Computed values

compound; symmetry; expt.; theory; formation enthalpy [eV/atom]
hexagonal BaSrAg₈Zn₂; P6̄m2; -; r²SCAN+SOC; -0.18
cubic cesium hexabromotungstate(IV) (Cs₂WBr₆); Fm3̄m; formation enthalpy = -1132 kJ/mol, or -1.304 eV/atom (single crystal, 298 K); PET-OMat-S (machine-learned potential); -1.26
Nb2CoSi2; C2/m; -; r²SCAN+rVV10; -0.68
rhombohedral Ga₂CrAlO₆; R3; -; OFR2; -2.27